First-principles data

PBEsol gives the band of the symmetric Mo-N stretch of N bonded to two C and two Mo (mixed with the motion of the slab's own bonds; one mode per cell) at the reacting site after the step SiMe3(NMe2) → SiMe3* + NMe2* on adsorbate-free Mo(110) (slab model with a cell area of 1.1 nm²) (remark: the product may have lower forms) an average bond length for the stretching mode of 2.196 angstrom.

r2SCAN+rVV10//rev-vdW-DF2 predicts that the CH2NC–TiSi2(131) adsorption system (Strukturbericht C54 substrate, Si/Ti termination, Miller indices in the a < b < c setting) (remark: the same calculation in rev-vdW-DF2 missed its lab check) has a formation energy E_f with respect to gaseous CH4, NH3 and H2 of 3.12 eV.

r2SCAN predicts that the recoil ejection of GeBr from the surface of Br/Ge(100) at a coverage of 1.6 nm⁻² (substrate initially bare with p(2×2) buckled dimers) (whole GeBr group kicked along the outward surface normal, 3 Ge–Ge bonds to the surface, group's Ge atom 2.18 Å below the topmost atom, 1.28 nm² cell, 0 K) (remark: this method missed its lab check on differences between elements' cohesive energies) has a neutral GeBr removal energy at frozen geometry of 4.62 eV.

harmonic transition-state theory on rev-vdW-DF2 predicts that the reaction Si3H8* → SiH3SiH2* + SiH3* on Si-terminated PtSi(011) (axes b < a < c) precovered with 5.1 F per nm² (periodic surface cell of 1.58 square nanometres) (remark: this method missed its lab check on clean surfaces' barriers; the barrier may be too high, as the path starts above the reactants' lowest state; the surface itself rearranges; the layer rearranges into a higher form than its reference, and a lower one may exist) has a log10 of the backward rate constant in site⁻¹ s⁻¹ at 300 °C and unit coverages of -18.6 and a log10 of the reactive sticking coefficient at 300 °C, neglecting site blocking by the layer of -30.1.

CCSD(T)//ωB97X-D3(BJ) predicts that the homogeneous gas-phase protolytic reaction between SiF3I and HI producing SiF2I2 and HF has an enthalpy change from reactants to products at 298 K of 78.3 kJ/mol.

r2SCAN predicts that a Ga atom (bonded to 4 O at 1.83 to 1.91 Å) (the higher in coupling of 2 such) in amorphous In-Ga-Zn oxide (In:Ga:Zn = 1:1:2) (defect-free, quenched sample 8) (remark: such values missed their lab check; a learned potential made the glass) has a ⁷¹Ga C_Q of -7.7 MHz and an electric field gradient asymmetry parameter of 0.88.

rev-vdW-DF2 gives the Si3H8* → SiH3SiHSiH3* + H* step on Co/Si-terminated CoSi(100) carrying 1.3 preadsorbed N,N'-diisopropylacetamidinate (iPr-amd) ligands per nm² (1.56 nm² cell, iPr-amd: N,N'-diisopropylacetamidinate) (remark: this method missed its lab check on clean surfaces' barriers) an activation barrier for the back reaction starting from separately adsorbed products of 0.09 eV and a TS energy vs. gas-phase reactant of -2.95 eV.

harmonic transition-state theory on optB88-vdW//rev-vdW-DF2 predicts that the reaction HI* → H* + I* on Ir(111) precovered with 2.9 PF3 per nm² (1.03 nm² cell) (remark: the same calculation in rev-vdW-DF2 missed its lab check on clean surfaces' barriers; the saddle is mainly another motion than the bond's breaking) has a log10 of the rate constant of the forward reaction in s⁻¹ at 200 °C of 11.2, a log10 of the rate constant of the forward reaction in s⁻¹ at 300 °C of 11.5, a log10 of the rate constant of the forward reaction in s⁻¹ at 400 °C of 11.6 and a log10 of the backward rate constant in site⁻¹ s⁻¹ at 300 °C and unit coverages of -1.2.

LDA gives an uncharged 180° domain wall in an SnS-type monolayer of GeSe (at +4% strain along the armchair axis with the other axis held, started between two rows, two walls per 6 cells) (remark: not checked against measurements; the wall may be at a saddle, and functionals differ widely) a σ_DW (negative if stripe domains are more stable) of 57.02 meV/Å and a peak polar displacement between the walls normalised to that of the uniformly polarised layer of 0.79.

LAK on r2SCAN geometries gives an O atom (bonded to 3 In and 1 Ga; 3.63 Å from the defect) at interstitial H (charge -1; as a hydroxyl; nearest metals Ga at 2.5 Å, In at 2.6 Å, In at 2.6 Å, Ga at 2.6 Å and In at 3.1 Å) in amorphous indium gallium zinc oxide with an atomic ratio of In:Ga:Zn = 3:1:1 (remark: such values missed their lab check; a learned potential made the glass; metals trap two of the electrons, and in HSE06 such forms are almost never as stable as charge +1) a nuclear quadrupole coupling constant C_Q of ¹⁷O of 3.79 MHz.

HSE06 on r2SCAN geometries gives an O atom (bonded to 2 In and 1 Zn; to 3 In and 1 Zn without the defect; 2.89 Å from the defect) at an O vacancy holding one H (charge -1; as H on metal; the missing O was bonded to 1 In and 2 Zn; nearest metals Zn at 1.9 Å, Zn at 2.0 Å, In at 2.4 Å, In at 2.7 Å and Zn at 2.8 Å) in amorphous In-Ga-Zn oxide (In:Ga:Zn = 5:1:6) (remark: such values missed their lab check; a learned potential made the glass; metals trap two of the electrons, and in HSE06 such forms are almost never as stable as charge +1) a nuclear quadrupole coupling constant C_Q of ¹⁷O of 2.24 MHz.

r2SCAN predicts that the Sc–C complex (ScHf–CO) in ordered Hf0.5Zr0.5O2 (Pc, monoclinic) (polar orthorhombic phase, Hf and Zr in alternate (001) planes, charge +1, on the O site with 2 Hf at 2.04 to 2.13 Å and 1 Zr at 2.17 Å, atom: O with 1 C at 1.44 Å, 1 Sc at 2.14 Å and 2 Zr at 2.15 to 2.49 Å, 1.4 Å from the defect) (remark: the ground state's spin is unsure) has a ground-state q_Bader(O) of -1.23 e and a Δq_Bader(O) relative to the pristine bulk of 0.09 e.